## Pd<sub>6</sub>PTe<sub>2</sub> (space group No. 107)
PET-MAD-S 1.6 (machine-learned potential) results
V/N: 18.2 Å³ per atom

## Sc<sub>4</sub>Ga<sub>3</sub>Ge (space group No. 25)
r2SCAN meta-GGA results
heat of formation: -0.77 eV per atom

## Hf<sub>3</sub>TiO<sub>8</sub> (space group No. 121)
SevenNet-l3i5+D3(BJ) (machine-learned potential) results
heat of formation: -3.45 eV per atom

## Y2Mo2O7 (space group Fd-3m), -0.8% uniaxial strain along [001]
DFT (PBEsol) results
DOS near E<sub>F</sub> (about ±0.4 eV): 0.304 states/eV per atom
spin polarisation near the Fermi level: 82.77 %
maximum spin magnetic moment on a single atom: 1.071 Bohr magnetons
elastic strain energy: 0.614 meV/atom
uniaxial normal stress (compression negative): -1.918 GPa

## Ag<sub>2</sub>PbS<sub>3</sub> (space group No. 36)
PET-OMat-S (machine-learned potential) results
remark: without LO-TO splitting
ω<sub>max</sub>(Γ): 274 1/cm

## tetragonal Ca2HFBr2 (space group P-4m2)
PET-MAD-S 1.6 (machine-learned potential) results
remark: doubtful: it relaxed to a cell whose proportions differ from the given one's by over 8%
Voigt–Reuss–Hill shear modulus: 20.42 GPa
polycrystalline Young's modulus (Hill): 49.78 GPa
single-crystal elastic constant C11: 86.65 GPa
single-crystal elastic constant C12: 15.22 GPa
single-crystal elastic constant C13: 20.07 GPa
single-crystal elastic constant C33: 25.45 GPa

## Hf<sub>4</sub>SnS<sub>3</sub>Se<sub>7</sub> (space group No. 156)
HSE06+D3 results
calculated min. direct gap: 1.966 eV

## carbon diselenide (CSe<sub>2</sub>) (space group No. 64)
BEEF-vdW results
V/N: 37.3 Å³ per atom

## Ag<sub>2</sub>InF<sub>5</sub> (space group No. 63)
SevenNet-0+D3(BJ) (machine-learned potential) results
heat of formation: -1.67 eV per atom

## Ba<sub>2</sub>CoZnO<sub>2</sub>S<sub>2</sub> (space group No. 156)
DFT (PBEsol) results
maximum spin magnetic moment on a single atom: 2.312 Bohr magnetons

## Fe2Pd9Bi (space group I4/mmm), I4/mmm order with 56% unlike pairs
SevenNet-l3i5 (machine-learned potential) results
energy relative to the P4/mmm ordering: 3.181 meV/atom

## MgZn<sub>5</sub>Se<sub>2</sub>Te<sub>4</sub> (space group No. 156), -2.4% biaxial strain in the (0001) plane
GLLB-SC results
direction-averaged hole mass m<sub>h</sub> (harmonic mean): 0.324 m0

## LaGaB<sub>2</sub>O<sub>6</sub> (space group No. 148)
DFT (PBEsol) results
electron band mass: 1.46 m0

## Sc<sub>2</sub>ZnSb<sub>4</sub> (space group No. 115), -1.6% biaxial strain in the (001) plane
vdW-DF2 results
avg. in-plane stress (+ = tension): -1.504 GPa

## In<sub>3</sub>Al<sub>2</sub>Sb<sub>2</sub>As<sub>3</sub> (space group No. 44), +3% biaxial strain in the (010) plane
N12 results
elastic strain energy: 16.28 meV/atom
avg. in-plane stress (+ = tension): 3.043 GPa

## Cd2SeTe (space group P-4m2)
PBEsol+SOC results
remark: doubtful: the gap is so narrow that the bands may be crossed or inverted
calculated band-gap energy: 0.09 eV

## Mg<sub>4</sub>ZnSeTe<sub>4</sub> (space group No. 119)
DFT (PBEsol) results
wavenumber of the lowest-lying optical phonon at the Brillouin zone centre (negative if imaginary): 35.14 1/cm

## Zr<sub>3</sub>TiO<sub>8</sub> (space group No. 215)
MN15-L results
remark: doubtful
electron band mass: 2.70 m0

## ZnO (space group R3m), -1% biaxial strain in the (10-10) plane
PBEsol+D3 results
direction-averaged hole mass m<sub>h</sub> (harmonic mean): 0.480 m0
measured: unstrained ZnO (wurtzite, P63mc): hole mass = 0.59 m_e (single value)

## Sn<sub>2</sub>Ge<sub>2</sub>SSe<sub>3</sub> (space group No. 139), at 2 GPa
r2SCAN meta-GGA results
V/N: 23.4 Å³ per atom

## BaAuZn<sub>2</sub>Pb (space group No. 107)
DFT (PBEsol) results
single-crystal elastic constant C33: 79.12 GPa
single-crystal elastic constant C44: 21.28 GPa
ν (Hill average): 0.334
polycrystalline longitudinal sound velocity: 3.036 km/s
transverse acoustic velocity v<sub>T</sub> in polycrystalline form: 1.515 km/s
Debye temperature from elastic constants: 174.8 K

## CaNiF<sub>5</sub> (space group No. 71)
SevenNet-0 (machine-learned potential) results
remark: doubtful: it relaxed to a cell whose proportions differ from the given one's by over 8%
Voigt–Reuss–Hill shear modulus: 23.18 GPa
polycrystalline Young's modulus (Hill): 61.93 GPa
highest zone-center phonon frequency of the computed cell: 454.1 1/cm
ν (Hill average): 0.336
polycrystalline longitudinal sound velocity: 5.486 km/s
transverse acoustic velocity v<sub>T</sub> in polycrystalline form: 2.726 km/s

## silver gallium selenide (AgGaSe<sub>2</sub>) (space group No. 84), on the lattice of AuGaSe2
r2SCAN meta-GGA results
median optical transition energy E<sub>med</sub>: 5.809 eV

## Lu<sub>2</sub>NBi (space group No. 129), at 2 GPa
SOGGA results
V/N: 20.5 Å³ per atom